Computed values

Mo((CH3)3CN)2Cl2 adsorbed on Mo(110) precovered with 6.8 N per nm², lateral cell area: 1.75 nm² by rev-vdW-DF2 (remark: the surface itself rearranges; the layer rearranges into a higher form than its reference, and a lower one may exist; it may split as it lands) -> shortest Mo(adsorbate)–Mo(surface) bond length 2.40 Å, nearest surface Mo distance from adsorbate N 1.94 Å, nearest surface Mo distance from adsorbate Cl 2.54 Å, maximum C-C bond length within the adsorbate 1.54 Å, longest intra-adsorbate Mo-N bond length 1.98 Å, longest intra-adsorbate C-N bond length 1.52 Å